| compound | symmetry | system | method | remark | result |
|---|---|---|---|---|---|
| ordered W0.5Mo0.5S2 | C2/m | freestanding sheet, 1-layer slab | PBE+D3(BJ) | - | ΔHf -0.88 eV/atom |
| In2GaAlN4 | P3m1 | (11-20) surface, 6.7 Å film | PBE | - | E_vac − E_VBM 5.45 eV |
| Si2GeC | P1 | - | PBEsol | - | DOS near EF (about ±0.4 eV) 0.096 states/eV per atom |
| InGaSe2 | P63mc | sheet, 1 layer | PBE+D3(BJ) | - | ⟨dNN⟩ 2.573 Å; geometric thickness (center to center of the outermost atoms) 5.133 Å; lattice parameter along the a axis 3.891 Å |
| half-Heusler BiPtY | - | V(Y)⁰, 24-atom supercell, elemental reference states | PBE | doubtful | defect formation energy 3.83 eV |
| Ta3WN4 | P-6m2 | - | PBE | - | DOS near EF (about ±0.4 eV) 0.255 states/eV per atom; arithmetic mean of the Voigt and Reuss shear moduli 206.4 GPa; polycrystalline Young's modulus (Hill) 516.5 GPa; elastic stiffness constant C11 623.2 GPa; elastic stiffness constant C12 176.5 GPa; elastic stiffness constant C13 199.1 GPa |
| 3R-MoS2 | - | freestanding sheet, 1-layer slab | rVV10 | - | calculated band gap 1.60 eV |
| Ag4Gd3Li | Im-3m | - | PET-OMat-S (machine-learned potential) | - | bulk elastic modulus 52 GPa |
| MoSeTe | P-3m1 | sheet, 1 layer | HSE06@PBE | - | calculated band gap 1.84 eV |
| PtIrGe2(100) slab | Pmn2_1 | 7.4-Å-thick slab | r2SCAN | - | surface energy per unit area 1.64 J m-2 |
| Ti2Sc2O7 | C2/m | Mg(Sc), doped with 25% magnesium | PBE+U | - | M_tot per cell 1 μB; maximum local spin moment 0.135 μB |
| Ga3AlAs4 | P3m1 | (11-20) surface, 4.0 Å film | HSE06@PBE | - | electron affinity 3.43 eV |
| TaSnS4 | - | sheet | PBE | - | work function 5.48 eV |
| NiCoSbI(11-20) slab | P3m1 | 3.9-Å-thick slab | PBEsol | - | ⟨dNN⟩ 2.482 Å; z_max − z_min of the slab's atomic positions 2.753 Å; separation of the closest pair of atoms 2.460 Å |
| ordered Ga0.8Al0.2Sb | Imm2 | - | PBE | - | arithmetic mean of the Voigt and Reuss shear moduli 28.77 GPa; polycrystalline Young's modulus (Hill) 71.27 GPa; Poisson's ratio from the Hill-averaged bulk and shear moduli 0.239; calculated Vickers hardness (empirical relation) 4.344 GPa; polycrystalline longitudinal sound velocity 4.073 km/s; shear sound speed (polycrystalline) 2.386 km/s |
| Ag2ScLi2(110) slab | C2/m | 6.9-Å-thick slab | PBEsol | - | surface energy per unit area 1.04 J m-2 |